[r2SCAN molecular dynamics] α-cristobalite SiO2(101) with 4.9 single silanols per nm², after adding 2.5 HCl per nm², one impact of a neutral 50 eV Ar atom, incident along the normal, on a line that passes 1.64 Å from O 0.3 Å below the top and 1.97 Å from H at the top, slab at 0 K (remark: not checked against measurements; a longer run might end differently; one trajectory, not a mean): relaxed final depth of the retained Ar beneath the highest host atom (above = negative) = 3.7 Å, distance from the Ar that stays to the nearest O atom (after relaxing) = 2.46 Å, number of bonds of the slab remaining broken among retained atoms, after relaxation = 4, number of new bonds in the slab between the atoms that remain, after relaxing = 5